Computed values

Q: What does a search for surface states (r²SCAN) give for Sr4Cu2MgTe2Se2F4 (P-4m2) (remark: may differ on a face or cut of like energy)?
A: The calculated combined extension of occupied and unoccupied surface states into the gap is 0.08 eV, the calculated in-gap extent of occupied surface states above the bulk VBM is 0.00 eV and the calculated extent of unoccupied surface states into the band gap is 0.08 eV.

Task: estimate the a search for surface states (r²SCAN) result for CdAl2Te4 (I-42m) (remark: may differ on a face or cut of like energy).
Answer: calculated combined extension of occupied and unoccupied surface states into the gap 0.08 eV, calculated in-gap extent of occupied surface states above the bulk VBM 0.08 eV and calculated extent of unoccupied surface states into the band gap 0.00 eV